DFT results

| Compound | Space group | Case | Theory | Result |
|---|---|---|---|---|
| Al3P2As | I-4m2 | (001) biaxial strain, ε = +1% | DFT-r2SCAN | strain energy Es 1.729 meV per atom; mean in-plane stress σ∥ (positive = tensile) 1.295 GPa |
| Ba2V3O9 | P21 | under uniaxial strain of +0.75% in the [001] direction | PET-OMat-S (machine-learned potential) | strain energy Es 0.287 meV per atom; tension-positive uniaxial stress 0.771 GPa |
| BeZn3Te4 | I-42m | -2% biaxial strain in the (001) plane | DFT-r2SCAN | strain energy Es 5.455 meV per atom; mean in-plane stress σ∥ (positive = tensile) -1.664 GPa |
| KRhSe2 | R3m | (0001) biaxial strain, ε = +1.5% | rev-vdW-DF2 | strain energy Es 3.968 meV per atom; mean in-plane stress σ∥ (positive = tensile) 1.770 GPa |
| AgTaO3 | C2/m | (010) plane strained biaxially by +1.6%, remaining dimensions unchanged | PET-OMAD-S (machine-learned potential) | strain energy Es 4.648 meV per atom; mean in-plane stress σ∥ (positive = tensile) 3.185 GPa |
| NaZnAsO4 | I-4 | under uniaxial strain of +2% in the [100] direction | DFT-r2SCAN | strain energy Es 0.570 meV per atom; tension-positive uniaxial stress 0.652 GPa |
| AcKSe2 | R-3m | (0001) biaxial strain, ε = -3% | PET-MAD-S 1.6 (machine-learned potential) | strain energy Es 14.91 meV per atom; mean in-plane stress σ∥ (positive = tensile) -2.349 GPa |
| SrAl2S4 | I422 | (110) biaxial strain, ε = -1.6% | PBEsol+D3(BJ) | strain energy Es 4.032 meV per atom; mean in-plane stress σ∥ (positive = tensile) -1.902 GPa |